Ga4Al2N5P (space group Cm) / SevenNet-l3i5 (machine-learned potential) / bulk modulus: 140 GPa
cubic perovskite HgCsCl₃ / LDA / bulk modulus: 42 GPa
Al₂Ga₂SbAs₃ (space group P3m1, #156) / MACE-MPA-0 (machine-learned potential) / bulk modulus: 63 GPa
BaPbGe2O6 (space group Fm-3m), on the lattice of SrPbGe2O6 / MACE-MPA-0 (machine-learned potential) / bulk modulus: 198 GPa
Mo₁₅Ta (space group Pm3̄m, #221) / EAM (force field) / bulk modulus: 259 GPa
Hg₂TlRbSb₂ (space group P3̄m1, #164), on the lattice of CsTlHg2Sb2 / GGA-PBEsol / bulk modulus: 23 GPa
V3In (space group Cmcm), on the lattice of V3Al / GGA-PBEsol / bulk modulus: 237 GPa
Au₅Mo (space group Cmmm, #65) / PET-OMat-S (machine-learned potential) (remark: not the ground state) / bulk modulus: 140 GPa